Calculated properties

* cyclo[CCHCHCHCHCH]* → cyclo[CCCHCHCHCH]* + H* on Ir(100): harmonic transition-state theory on r2SCAN+rVV10//rev-vdW-DF2 (remark: the same calculation in rev-vdW-DF2 missed its lab check on barriers) log10 of the forward rate constant in s⁻¹ (200 °C) 10.4, log10 of the forward rate constant in s⁻¹ (300 °C) 11.0, log10 of the forward rate constant in s⁻¹ (400 °C) 11.3, log10 of the backward rate constant in s⁻¹ (300 °C, per site at unit coverages) 6.6
* O/Ti(0001), 1.9 O atoms/nm², most stable site: r2SCAN+rVV10 on rescaled rev-vdW-DF2 geometries (remark: the same calculation in rev-vdW-DF2 missed its lab check on pure metals; magnetic, but relaxed without spin) adsorption energy (O taken from gaseous H2O minus H2, negative if exothermic) -4.01 eV
* additional F atom in a-Ta₅₀Si₂₀N₃₀, in one cell, at the highest saddle of the easiest endless path, with nearby atoms Ta 2.02, Ta 2.27, N 2.36 Å away, without zero-point energy: r2SCAN meta-GGA (remark: not checked against measurements; a most stable site has a host atom moved to another place, and a lower one may have been missed; for H in metallic glasses such barriers are mostly above the measured ones; a learned potential made the glass) activation energy of diffusion 2.52 eV
* α-cristobalite SiO₂(101) surface with 4.9 single silanol groups/nm², reaction Si-O-H* + SiH3(NiPr2) → Si-O-SiH3* + HNiPr2 (next cycle's ligand exchange; following O-H* + SiCl4 → O-SiCl3* + HCl and then O-SiCl3* + H2O → O-SiCl2(OH)* + HCl and then O-SiCl2(OH)* + H2O → O-SiCl(OH)2* + HCl and then O-SiCl(OH)2* + H2O → O-Si(OH)3* + HCl; the grafted Si is bonded to one O of the surface), 1.63 nm² cell: HSE06-D3(BJ)//r2SCAN+rVV10 with a ωB97M-V cluster correction (remark: r2SCAN+rVV10 missed its lab check on barriers; a higher saddle may lie on the way; a lower path may exist; the by-product is still bonded; the saddle covers only part of the step) reverse barrier (from the adsorbed products) 0.22 eV